At the r2SCAN level, AlCo₄Fe₂Si (R3̄m) shows a mean Bader effective charge QB of Fe of 0.34 e, a mean Bader effective charge QB of Co of -0.69 e, a mean Bader effective charge QB of Al of 1.95 e and a mean Bader effective charge QB of Si of 0.11 e.

At the r2SCAN+rVV10 level, ordered CsSb₀.₅As₀.₅ (Imm2) shows an electron effective mass along the a axis of 0.13 mₑ, an electron effective mass along b of 0.58 mₑ and an electron effective mass along c of 0.66 mₑ.

At the r2SCAN level, Mo₂PdRh (P4/mmm) shows an absorption cross section per particle volume (C_abs/V) for a small sphere immersed in water, 400 to 700 nm of 8.2 μm²/μm³ and an absorption cross section per particle volume (C_abs/V) for a small sphere immersed in water, 700 to 1350 nm of 2.8 μm²/μm³.

According to r2SCAN, AgAuSc₂ (P4/mmm) has a lightness in the CIE L*a*b* color space of 64, a CIELAB red-green coordinate a* of 15, a CIELAB b* (+ yellow, − blue) of 3 and a C* (CIELAB color) of 15.

According to r2SCAN, Y2Pd9In (P4/mmm) has a shear modulus G of 50.4 GPa, a modulus of elasticity in tension of 135 GPa, a Poisson's ratio of 0.34, a theoretical density of 10.3 g cm⁻³, an incompressibility K of 144 GPa and a universal anisotropy factor AU of 1.0.

At the r2SCAN level, CoS₂Ti₆ (P6̄2m) shows a V/N of 14.4 Å^3/atom.

According to r2SCAN, MgPt3Zn2 (Cmmm) has a ρλ along the worst axis of 14.5 ×10⁻¹⁶ Ω m².

According to r2SCAN, Ag₄Bi₂Sr (R3̄m) has a reflectivity at 450 nm of 46 %, a reflectivity at 550 nm of 52 %, a reflectivity at 633 nm of 54 % and a reflectivity at 650 nm of 54 %.

At the r2SCAN+U+rVV10 shifted to the HSE06 gap level, F₄MnN₂ (C2/m) shows a long-wavelength index of refraction of 1.61, an electronic dielectric constant of 2.59, a n at 589 nm of 1.64, a long-wavelength Δn of 0.212, a birefringence value (Δn) at λ = 589 nm of 0.232 and an Abbe number of 27.

According to r2SCAN, Hf2TiIn3 (Cmmm) has a ρλ along the worst axis of 33.5 ×10⁻¹⁶ Ω m².

According to r2SCAN, Ag₂HgS₂Se₂Si (Fmm2) has a C44 of 14.7 GPa, a C55 of 21.4 GPa and a C66 of 9.8 GPa.

At the r2SCAN level, La2CeCuS5 (Cmc21) shows a μ_Ce of 0.93 Bohr magnetons.